DFT results

1. Mg₂TiSiO₆ (#146), ε_[112̄0] = -1.2%, uniaxial: DFT-PBEsol (remark: doubtful) harmonic mean of the directional hole effective masses 1.911 m0
2. matlockite-type SrFCl (P4/nmm): DFT (LDA) harmonic mean of the directional hole effective masses 1.417 m0
3. yttrium tantalate (YTaO₄) (#115): DFT-r2SCAN harmonic mean of the directional hole effective masses 1.422 m0
4. YInGaN3 (C2/m): DFT-PBE harmonic mean of the directional hole effective masses 0.665 m0
5. W2S3Se (P3m1), +3% uniaxial strain along [11-20]: GLLB-SC harmonic mean of the directional hole effective masses 0.656 m0
6. BaPbZr₂O₆ (#25), -3% (001) biaxial strain: vdW-DF (remark: doubtful) harmonic mean of the directional hole effective masses 1.614 m0
7. Cd₂MgF₆ (#164): WC (remark: doubtful) harmonic mean of the directional hole effective masses 8.598 m0
8. Cs₂RbPb₃I₉ (#164): DFT-PBEsol harmonic mean of the directional hole effective masses 0.148 m0
9. ScPb₂NbO₆ (#38), -1% (001) biaxial strain: DFT-r2SCAN harmonic mean of the directional hole effective masses 0.605 m0, ΔE vs. the undeformed cell 2.534 meV/atom, avg. in-plane stress (+ = tension) -2.675 GPa
10. Mg3Zn2O5 (R-3m), -3% biaxial strain in the (0001) plane: DFT (LDA) harmonic mean of the directional hole effective masses 1.126 m0
11. ZrCoAs (F-43m): DFT-PBEsol harmonic mean of the directional hole effective masses 1.214 m0
12. W₃MoS₆Se₂ (#156): optB88-vdW harmonic mean of the directional hole effective masses 0.812 m0
13. MgCdIn₄O₈ (#216), ε_[110] = -1%, uniaxial: DFT-PBEsol (remark: doubtful) harmonic mean of the directional hole effective masses 3.528 m0
14. ordered Si₀.₅Ge₀.₅ (#156), under +0.75% shear between [11̄00] and [0001]: DFT-PBEsol (remark: doubtful: the gap is so narrow that the bands may be inverted) harmonic mean of the directional hole effective masses 0.139 m0
15. ordered W₀.₅Mo₀.₅Te₂ (#9): rev-vdW-DF2 harmonic mean of the directional hole effective masses 1.442 m0
16. MgAl2HfO6 (R32): DFT (LDA) harmonic mean of the directional hole effective masses 0.789 m0